Within r2SCAN, Au impurity in hexagonal TaSi2 (P6_222) (chemical potentials bounded by the elemental phases or spontaneous vacancy formation, competing compounds not considered) (remark: this method missed its lab check) is found to have a Q (V_Si mechanism, equilibrium, Ta-rich, from the most stable site) of 2.15 eV and an activation energy for Si-vacancy-mediated diffusion at equilibrium under Si-rich conditions, referenced to the most stable site of 2.84 eV.
Sn impurity in tetragonal MoSi2 (I4/mmm) (chemical potentials bounded by the elemental phases or spontaneous vacancy formation, competing compounds not considered) was studied in optB86b-vdW on r2SCAN geometries (remark: the same calculation in r2SCAN missed its lab check; may not be converged with the cell's size; this route is in doubt), where its Q (V_Si mechanism, equilibrium, Mo-rich, from the most stable site) equals 1.86 eV and its activation energy for Si-vacancy-mediated diffusion at equilibrium under Si-rich conditions, referenced to the most stable site equals 2.55 eV.